First-principles data

PET-OMat-S (machine-learned potential) gives TiS [#187] a formation energy per atom of -1.48 eV atom⁻¹. Experiment gives TiS (P63/mmc) a formation enthalpy of -65 kcal/mol (298 K).
PBEsol predicts that the (010) Pb2SnSe2Te surface [#44] (6.2 Å thick film) has a surface energy γ of 0.16 J/m².
PBE gives a neutral Ga-on-Sc antisite (6-fold site) in GaScO3 [Cm] (30-atom cell, from the pure elements) an energy of formation of 4.45 eV.
r²SCAN gives CsCl-type LiAg a formation energy per atom of -0.16 eV atom⁻¹.
r²SCAN predicts that Li6CdCl8 [#225] (remark: doubtful: it includes the strain energy of another functional's geometry) has a formation energy per atom of -1.92 eV atom⁻¹.
PBE predicts that the (010) surface of Pb2ZrTiO6 [Amm2] (12.0 Å film) has a surface energy γ of 0.63 J/m².
LDA gives NaFeAs [P4/nmm] a D(E) averaged from about 0.2 eV below to about 0.2 eV above E_F of 0.501 states/eV per atom.
PBEsol gives bismuth on the tin site (Bi_Sn) (site 1 of 2) in Si3GeSn2 [#156] (with 25% bismuth) a D(E) averaged from about 0.4 eV below to about 0.4 eV above E_F of 0.254 states/eV per atom.